Computed values

Compound & Case & Method & Remark & Result \\
\hline
glassy InGaZnO$_4$ & O atom (bonded to 1 In and 3 Zn; 3.80 Å from the defect) at interstitial H (charge -1; as a hydroxyl; nearest metals Zn at 2.4 Å, Ga at 2.4 Å, Zn at 2.7 Å, In at 3.1 Å and In at 3.3 Å) & LAK on r2SCAN geometries & such values missed their lab check; a learned potential made the glass; metals trap two of the electrons, and in HSE06 such forms are almost never as stable as charge +1; includes a lasting rearrangement of the glass & quadrupole coupling C_Q of ¹⁷O 2.63 MHz \\
amorphous phase of In-Ga-Zn-O with 3:1:1 cation stoichiometry & O atom (bonded to 2 In and 1 Zn; to 2 In and 2 Zn without the defect; 3.21 Å from the defect) at interstitial H (charge -1; as a hydroxyl; nearest metals In at 2.5 Å, Zn at 2.7 Å, In at 2.7 Å, In at 2.8 Å and Zn at 3.1 Å) & HSE06 on r2SCAN geometries & such values missed their lab check; a learned potential made the glass; it may ionize in a larger cell; metals trap two of the electrons, and in HSE06 such forms are almost never as stable as charge +1 & quadrupole coupling C_Q of ¹⁷O 3.80 MHz \\
amorphous phase of In-Ga-Zn-O with 1:1:2 cation stoichiometry & O atom (bonded to 2 Ga and 2 Zn at 1.86 to 2.14 Å), defect-free, quenched sample 3 & r2SCAN with semicore states & such values missed their lab check; a learned potential made the glass & quadrupole coupling C_Q of ¹⁷O 3.20 MHz \\
amorphous phase of In-Ga-Zn-O with 2:3:1 cation stoichiometry & O atom (bonded to 1 In and 2 Ga; 2.85 Å from the defect) at interstitial H (charge -1; as H on metal; nearest metals Ga at 1.8 Å, In at 2.0 Å, Ga at 2.8 Å, Ga at 3.0 Å and Ga at 3.2 Å) & DFT-r2SCAN & such values missed their lab check; a learned potential made the glass; usually not the lowest form at this charge & quadrupole coupling C_Q of ¹⁷O 6.39 MHz; field-gradient asymmetry η 0.18 \\